Computed values

Compound; Space group; Case; Theory; Density of states within about 0.4 eV of the Fermi level [states/eV per atom]
Au3CuSn4; P-3m1; neutral Au vacancy (site 4 of 4), 48-atom cell; HSE; 0.317